Task: estimate the r2SCAN result for a Ga atom (with a share of the trapped electrons; neighbours O at 1.83, 1.93 and 2.04 Å; nearest metal In at 2.81 Å; 1.52 Å from the defect) at an O vacancy (charge 0; the missing O was bonded to 1 In and 2 Ga; nearest metals Ga at 1.5 Å, In at 1.9 Å, Ga at 2.7 Å, Zn at 3.2 Å and Zn at 3.3 Å) in amorphous InGaZnO4 of low density (4.75 g/cm³) (remark: such values missed their lab check; a learned potential made the glass).
Answer: quadrupole coupling C_Q of ⁷¹Ga 25.4 MHz and field-gradient asymmetry η 0.77